Formula, Space group, Method, Interband ε2 (0.5 eV), Interband ε2 (0.75 eV), Interband ε2 (1 eV), Interband ε2 (1.25 eV), Interband ε2 (1.5 eV), Interband ε2 (2 eV)
Hf4RhIr2, #166, DFT (r2SCAN), 33, 29, 21, 18, 20, 16
Sr2Ag3, #63, DFT (r2SCAN), 49, 26, 22, 23, 16, 10